Calculated properties

r2SCAN+rVV10 gives TiAl(101) deposited on YF$_{3}$(010) (β-YF3 type) an equilibrium interfacial distance d$_{0}$ of 1.56 Å. r2SCAN+rVV10 predicts that orthorhombic TiGe$_{2}$(010) on a cubic DyH$_{2}$(111) substrate has a work of separation of 1.58 J m⁻², a shortest film–substrate distance of 2.02 Å and a ΔΦ (TiGe$_{2}$ relative to DyH$_{2}$) of 1.70 eV. r2SCAN+rVV10 with HSE06 band edges gives rhombohedral CaSnO$_{3}$(01$\bar{1}$2) on orthorhombic KNbO$_{3}$(100), fit 2 a VBM of CaSnO$_{3}$ relative to KNbO$_{3}$ of -0.458 eV and a CBM of CaSnO$_{3}$ relative to KNbO$_{3}$ of 1.05 eV. DFT (r2SCAN) gives a Mg$_{3}$La gate electrode on a-ZrO$_{2}$ (remark: a learned potential made the glass) a separated-electrode WF of 3.13 eV. r2SCAN+rVV10 predicts that orthorhombic ZrSi$_{2}$(021) on a monoclinic CoGe(110) substrate has a work of separation of 3.77 J m⁻², a shortest film–substrate distance of 2.12 Å and a ΔΦ (ZrSi$_{2}$ relative to CoGe) of -0.0524 eV. r2SCAN+rVV10 predicts that rhombohedral Y$_{6}$WO$_{12}$(01$\bar{1}$2) on an orthorhombic Cu$_{2}$ZnSiS$_{4}$(110) substrate has a work of separation of 1.06 J m⁻², a shortest film–substrate distance of 2.00 Å and an interfacial dipole shift of -1.96 eV. r2SCAN+rVV10 predicts that orthorhombic RuB$_{2}$(001) on a rhombohedral MoS$_{2}$(0001) substrate (remark: this method failed a lab check: work of separation) has a work of separation of 1.43 J m⁻². r2SCAN+rVV10 predicts that orthorhombic AuSn$_{4}$(010) on a tetragonal Ba$_{2}$SnO$_{4}$(001) substrate (remark: this method failed a lab check: work of separation) has a work of separation of 0.642 J m⁻².